First-principles data

At the r²SCAN+rVV10 level, the etch step (*O)3SiF + PF5(g) → (*O)2SiF2 + *OPF4 (PF5 breaking the Si-O back bond) on low-cristobalite SiO2(101) carrying 4.9 single silanol (≡Si–OH) sites per nm² (lateral cell size: 1.63 nm²) (remark: so low a frequency is only rough) shows a lower bound on the transition state's imaginary frequency of 34 cm-1.